Compound, System, Method, Remark, Result
the reaction SiH4* → SiH3* + H* on Si-terminated tetragonal MoSi2(112) precovered with 4.0 PF3 per nm², 1.24 nm² cell, r2SCAN+rVV10//rev-vdW-DF2, "the same calculation in rev-vdW-DF2 missed its lab check on clean surfaces' barriers; the surface itself rearranges; the layer rearranges into a lower form than its reference; an adsorbed state may be short-lived; the layer has a lower arrangement that the search missed; counts from the reactant's rearranged layer; the top may be too high, as its layer is in a higher form than the reactant's; the search may have missed a lower arrangement of the layer", activation energy from the adsorbed reactant 0.75 eV
"the aqueous cleavage of the Si-Si bond of SiH2-Si on an edge of a ten-atom cage cut from silicon and capped with H, as on a (100) face (a cluster model of silicon) by NH2O⁻", "3 further explicit waters, etchant at 1 mol/L, associative path", ωB97M-V/SMD//B3LYP-D4, this method missed its lab check, gas-phase electronic term ΔE‡_gas of the Gibbs energy of activation at 25 °C 37.6 kJ mol⁻¹; contribution of implicit solvation to the free energy of activation at 25 °C 14.9 kJ mol⁻¹; zero-point vibrational energy (ZPVE) contribution to the Gibbs energy of activation at 25 °C -8.7 kJ mol⁻¹; thermal enthalpy correction to ΔG‡ (excluding ZPE) at 25 °C -4.7 kJ mol⁻¹; entropy correction (-TΔS) to the Gibbs activation energy at 25 °C 10.7 kJ mol⁻¹